Simulation summary

According to r2SCAN, Al substituting for Si at the coincidence interface of tetragonal MoSi2(110) with N-terminated TiN(111) (substituting on the most open Si site, one solute atom per 0.71 nm², matched at 4:9 surface cells, rotated by 0.1°, TiN strained by 0.9% and 0.6%) (remark: not checked against measurements; an idealized interface, with no sites tried inside the TiN; the solute relaxes over 1 Å off that site) has a segregation energy from a substitutional site in bulk MoSi2 (negative if bound) of -0.04 eV.